First-principles data

Within DFT-PBEsol, orthorhombic Al2 Ga2 Mg1 O8 Zn1 (No. 44) (-1% biaxial strain in the (001) plane) is found to have a calculated electronic band gap of 3.53 eV.
monoclinic Al5 Ir1 Ti2 (No. 12) was studied in DFT (LDA), where its electronic DOS in a window of about ±0.2 eV centered on the Fermi energy equals 0.532 states/eV per atom.
monoclinic Cd1 Cl2 O2 Sn2 (No. 12) was studied in rev-vdW-DF2, where its orientationally averaged effective hole mass (harmonic average) equals 1.429 m_0.
Within DFT-PBEsol, Cr3Fe (Pm-3n) (remark: doubtful) is found to have a cell volume per atom of 10.9 A^3/atom.
Within rev-vdW-DF2, monoclinic C6H18BGaO (No. 14) is found to have a calculated electronic band gap of 5.38 eV.
Within DFT-HSE06, trigonal ordered Mg0.5Cd0.5S (No. 156) (+2% biaxial strain in the (10-10) plane, other dimensions held) is found to have a calculated electronic band gap of 2.83 eV.
Co3Zn2 (P4/mmm) was studied in optPBE-vdW (remark: doubtful), where its net spin moment equals 0.77 μB/atom.
Ge2Sn2Se3Te (P4mm) was studied in B1WC, where its calculated electronic band gap equals 0.65 eV.